Computed values

1. Si: silicon with 2 Pt and 2 H added, in charge state −2, structure 6351f1: PBEsol ΔE vs. initial structure 0.24 eV